DFT results

CuAgZn2 [Fm-3m] by the RPA on formation and cohesion (on r2SCAN's orbitals) → formation energy from exact exchange plus RPA correlation (EXX+RPA) -0.05 eV atom⁻¹, cohesive energy in the random-phase approximation 2.11 eV atom⁻¹
Nb4GaC2 [P63/mmc] by the RPA on formation and cohesion (on r2SCAN's orbitals) → formation energy from exact exchange plus RPA correlation (EXX+RPA) -0.62 eV atom⁻¹, cohesive energy in the random-phase approximation 7.01 eV atom⁻¹
V3Cr2B6 [Cmmm] by the RPA on formation and cohesion (on r2SCAN's orbitals) → formation energy from exact exchange plus RPA correlation (EXX+RPA) -0.68 eV atom⁻¹
Pd5Ga2Ge [Pbam] by the RPA on formation and cohesion (on r2SCAN's orbitals) → formation energy from exact exchange plus RPA correlation (EXX+RPA) -0.60 eV atom⁻¹, cohesive energy in the random-phase approximation 4.00 eV atom⁻¹